DFT results

Q: What does PBEsol give for orthorhombic In4AlAs3Sb2 (space group Imm2, no. 44)?
A: The elastic-constant Debye temperature TD is 232.2 K.

Q: What does PBEsol give for Zn2HgSe2Te (space group Cm)?
A: The elastic-constant Debye temperature TD is 206.1 K.

Q: What does SevenNet-0 (machine-learned potential) give for LaPd4Zn (space group P-6m2)?
A: The elastic-constant Debye temperature TD is 213.4 K.

Q: What does HSE06 give for orthorhombic Ca2Pt2Hg (space group Immm, no. 71)?
A: The elastic-constant Debye temperature TD is 204.3 K.